Computed values

crystal  symmetry  functional  result
Cr2MnPd9  P4/mmm, no. 123  r2SCAN  absolute value of eQV_zz/h at the manganese nucleus 0.964 MHz; maximum manganese nuclear quadrupole resonance (NQR) frequency 0.289 MHz
lutetium vanadate  P4/nbm, no. 125  r2SCAN  absolute value of eQV_zz/h at the vanadium nucleus 10.4 MHz; maximum vanadium nuclear quadrupole resonance (NQR) frequency 2.22 MHz; EFG V_zz (O) -4.18 ×10²¹ V/m²; asymmetry parameter of the electric field gradient at O 0.65; absolute value of eQV_zz/h at the oxygen nucleus 2.59 MHz; maximum oxygen nuclear quadrupole resonance (NQR) frequency 0.726 MHz
Sr2ScBi2  Ibam, no. 72  r²SCAN+rVV10  absolute value of eQV_zz/h at the scandium nucleus 16.8 MHz; maximum scandium nuclear quadrupole resonance (NQR) frequency 3.45 MHz; EFG V_zz (Bi) 19.7 ×10²¹ V/m²; asymmetry parameter of the electric field gradient at Bi 0.17; absolute value of eQV_zz/h at the bismuth nucleus 201 MHz; maximum bismuth nuclear quadrupole resonance (NQR) frequency 33.4 MHz
Al2Ge2O7  C2/m, no. 12  r2SCAN  absolute value of eQV_zz/h at the germanium nucleus 23.5 MHz; maximum germanium nuclear quadrupole resonance (NQR) frequency 3.86 MHz
Ta2Nb3Mo2  C2/m  r2SCAN  absolute value of eQV_zz/h at the molybdenum nucleus 0.746 MHz; maximum molybdenum nuclear quadrupole resonance (NQR) frequency 0.210 MHz
LiCa2BiSe4  P2/m, no. 10  r²SCAN+rVV10  absolute value of eQV_zz/h at the bismuth nucleus 187 MHz; maximum bismuth nuclear quadrupole resonance (NQR) frequency 31.1 MHz
C9H13CuIN9S3  P-1, no. 2  r²SCAN+rVV10  absolute value of eQV_zz/h at the iodine nucleus 218 MHz; maximum iodine nuclear quadrupole resonance (NQR) frequency 61.8 MHz
KHgICl2  P2_1/m, no. 11  r²SCAN+rVV10  absolute value of eQV_zz/h at the iodine nucleus 1155 MHz; maximum iodine nuclear quadrupole resonance (NQR) frequency 347 MHz